According to PBEsol, a vanadium-for-Ta substitution in TaNbN (space group P3m1) (1 in every 9 substituted) has a density of states N(E) averaged over approximately EF ± 0.4 eV of 0.439 states/eV per atom.